DFT results

With r²SCAN, we obtain for a Ga atom (bonded to 4 O; 3.96 Å from the defect) at interstitial H (charge -1; as H on metal; nearest metals In at 1.8 Å, In at 1.9 Å, Zn at 2.6 Å, Ga at 2.8 Å and In at 3.4 Å) in low-density amorphous InGaZnO4 (5.24 g/cm³) (remark: such values missed their lab check; a learned potential made the glass; usually not the lowest form at this charge; includes a lasting rearrangement of the glass; the sign means little, as η is near 1) a quadrupole coupling C_Q of ⁷¹Ga of -14.7 MHz and a field-gradient asymmetry η of 0.96.